Simulation summary

Within transition-state theory on r2SCAN+rVV10, the reaction PHC(CH3)3* → PC(CH3)3* + H* (decomposition of an adsorbed fragment; the group's H moves to a surface Ge atom that is three or more bonds from its site, and its P atom bonds to a surface Ge atom that is two bonds from its site) at the two atoms of one dimer (Ge-PHC(CH3)3 and Ge-H) on otherwise adsorbate-free Ge(001)-(2×1) (2.56 nm² cell) (remark: this method missed its lab check on barriers) is found to have a log10 of the rate coefficient for crossing the barrier, in s⁻¹, at 300 °C of 2.2, a log10 of the rate coefficient for crossing the barrier, in s⁻¹, at 400 °C of 3.7 and a log10 of the rate coefficient for crossing the barrier, in s⁻¹, at 500 °C of 4.9.

The etch step (*O)SiF3 + HF(g) + MeOH(g) → *OH + CH3OH(g) + SiF4(g) (HF breaking the last Si-O back bond, with MeOH as the proton's relay; once the site has reacted with 2 HF) on α-cristobalite SiO2(101) slab terminated by 4.9 single Si–OH groups per nm² of surface (1.63 nm² cell) was studied in transition-state theory on HSE06-D3(BJ)//r2SCAN+rVV10 with a CCSD(T) cluster correction (remark: r2SCAN+rVV10 missed its lab check on barriers; the products lie above the transition state; the saddle may be that of another motion), where its log10 of the forward rate constant (s⁻¹) at 25 °C, starting from the adsorbed reactant equals -0.1, its log10 of the forward rate constant (s⁻¹) at 250 °C, starting from the adsorbed reactant equals 4.9 and its log10 of the forward rate constant (s⁻¹) at 600 °C, starting from the adsorbed reactant equals 7.5.